Calculated properties

crystal; space group; system; method; remark; result
tetragonal Sn₄PdPt; P4/mmm; neutral Sn_{Pt}, 24-atom cell, μ_i = μ_i(pure element); HSE; doubtful: it includes the strain energy of another functional's geometry; defect formation energy 3.0 eV
MgAl2O4; I41/amd; H substituting for O, 1 in 16; TASK; -; "net spin magnetisation per cell 0.996 Bohr magnetons; largest atomic spin magnetic moment 0.119 Bohr magnetons"
TiHf₂Se₂Te₄; -; freestanding sheet; GGA-PBEsol; -; vacuum work function 5.0 eV
MgAg2Zn; Fm-3m; (110) surface, 4.5 Å film; BLYP; doubtful: it includes the strain energy of another functional's geometry; surface energy 0.4 J/m²
monoclinic Ba₂C₂Cl; C2/c; -; GGA-PBEsol; -; average volume per atom 25 Å^3/atom
orthorhombic Sc₃LaH₄I₈; Imm2; -; rVV10; -; E_f -1.3 eV per atom
MgZn2-type Tc₂Sc; -; (101̄0)-oriented surface, thickness t = 13.5 Å; GAM; -; density of states N(E) averaged over approximately E_F ± 0.2 eV 1.027 states/eV per atom
trigonal boron monoselenide; P3̄m1; -; r2SCAN+D4; -; conduction-band effective mass 0.35 m0
scheelite-type lithium scandium tetrafluoride; -; (001)-oriented surface, thickness t = 12.5 Å; HSE; -; electron affinity 2.3 eV
monoclinic W₅V₄; C2/m; (010)-oriented surface, thickness t = 6.5 Å; HSE03; -; density of states N(E) averaged over approximately E_F ± 0.2 eV 0.901 states/eV per atom
CdSnO3; R-3c; -; GGA-PBEsol; -; E_f -1.5 eV per atom
trigonal GaIn₇Se₄S₄; P3m1; I_{S} (site 2 of 4), 1 out of 12; r2SCAN+rVV10; -; substitution energy 1.6 eV
A15 Nb3Al; Pm-3n; Rh substituting for Nb, 1 in 24; r²SCAN; -; density of states N(E) averaged over approximately E_F ± 0.4 eV 1.050 states/eV per atom
Zn2Si2P3As; C2; Se substituting for As, 1 in 4; HSE; doubtful: it includes the strain energy of another functional's geometry; substitution energy 0.8 eV
tetragonal MoNb₂Hf; P4/mmm; (110)-oriented surface, thickness t = 4.6 Å; PET-MAD-S 1.6 (machine-learned potential); -; surface energy 2.3 J/m²
Ti4Cu2O; Fd-3m; In substituting for Cu, 1 in 8; TM; doubtful: it includes the strain energy of another functional's geometry; substitution energy 0.6 eV
Ta3WMo; C2/m; (100) surface, 13.1 Å film; GGA-PBEsol; -; density of states N(E) averaged over approximately E_F ± 0.2 eV 0.926 states/eV per atom
rhombohedral YNaK₂Cl₆; R3̄; -; r²SCAN; doubtful: the cell and its end members may not have kept one structure; energy of mixing ΔE_mix (reference states: K₃YCl₆ and Na₃YCl₆, both in space group R3̄) -12.19 meV/atom
orthorhombic AlCuSeTe; I2₁2₁2₁; neutral Va_{Te}, 32-atom cell, μ_i = μ_i(pure element); HSE; doubtful: it includes the strain energy of another functional's geometry; defect formation energy 3.0 eV
cubic RuV₃; Fm3̄m; (110)-oriented surface, thickness t = 4.2 Å; mBEEF; -; calculated band-gap energy 0.0 eV
orthorhombic NiRh₃; Pmmm; (110)-oriented surface, thickness t = 6.5 Å; HSEsol; doubtful: it includes the strain energy of another functional's geometry; surface energy 1.5 J/m²
orthorhombic PdRb₂SSe; Cmc2₁; (100)-oriented surface, thickness t = 3.7 Å; HSE; -; electron affinity 1.8 eV
orthorhombic La₄SbSe₂S; Imma; (110)-oriented surface, thickness t = 12.2 Å; LDA; -; density of states N(E) averaged over approximately E_F ± 0.2 eV 0.510 states/eV per atom
monoclinic Rb₄TeSSe₄; Cm; -; r²SCAN; -; conduction-band effective mass 0.52 m0